Computed values

At the PBEsol on HSE06 geometries level, an O vacancy with added Cl (charge +1; 3.3 Å into the amorphous InGaZnO4 from the interface; nearest its centre are Cl at 0.0 Å, Zn at 2.4 Å and Ga at 2.4 Å) in a stack of non-crystalline SiO2 layer over a non-crystalline InGaZnO4 underlayer (remark: atoms' shifts narrowly missed their lab check; one small model of the interface; includes a wider rearrangement of the stack) shows an initial-state O 1s binding-energy shift caused by the defect (one atom 3.1 Å from the defect's centre, the lower in value of 2 sorts there) of -0.23 eV, an initial-state O 1s binding-energy shift caused by the defect (one atom 3.1 Å from the defect's centre, the higher in value of 2 sorts there) of 0.15 eV, an initial-state Zn 2p binding-energy shift caused by the defect (one atom 3.2 Å from the defect's centre) of 0.16 eV, an initial-state Ga 2p binding-energy shift caused by the defect (one atom 3.2 Å from the defect's centre) of 0.10 eV, an initial-state O 1s binding-energy shift caused by the defect (one atom 3.2 Å from the defect's centre) of 0.12 eV and an initial-state O 1s binding-energy shift caused by the defect (one atom 3.3 Å from the defect's centre, the lower in value of 2 sorts there) of 0.23 eV.
At the DFT (PBEsol) level, Ti randomly substituted for Al in orthorhombic TiAl2 [Cmmm] (9% of Al sites or 6.2 defects per 100 total sites, initial magnetic moments parallel) (remark: relaxed without spin) shows a density of states at the Fermi level of 0.66 states/(eV atom).